AgBSe2 (C2/m, No. 12) by optB88-vdW (remark: doubtful: it includes the strain energy of another functional's geometry) -> E_form -0.07 eV per atom
AuSn (Pm-3m, No. 221) by HISS (remark: doubtful: it includes the strain energy of another functional's geometry) -> total energy with respect to the P63/mmc structure 210.7 meV per atom
ZrSn2S2Se4 (P3m1, No. 156), -1.2% axial strain in the [0001] direction by HSE06+D3(BJ) (remark: without LO-TO splitting) -> top zone-centre optical mode 338 1/cm
LuTaO4 (P2/c) by optB86b-vdW -> computed lowest direct band-gap energy E_dir 4.473 eV